Calculations on ordered PtSe1.5Te0.5 [P3m1, no. 156] (ε = +2% along [1-100], all other strain components zero) with r²SCAN+D3(BJ) (remark: without LO-TO splitting) yield a top optical phonon of 219 cm⁻¹.
Calculations on Au3Na2KSbP [R3m, no. 160] (biaxially strained by +1.6% in the (0001) plane, cell otherwise fixed) with r2SCAN (remark: without LO-TO splitting) yield a top optical phonon of 326 cm⁻¹.
Calculations on Ga3V2Ti [Cmmm, no. 65] (ε = +2.4% along [010], all other strain components zero) with PBEsol (remark: without LO-TO splitting) yield a top optical phonon of 308 cm⁻¹.
With PBEsol, we obtain for Nb2Mg3O8 [C2/m, no. 12] (ε = -4.5% along [001], all other strain components zero) (remark: without LO-TO splitting) a top optical phonon of 861 cm⁻¹.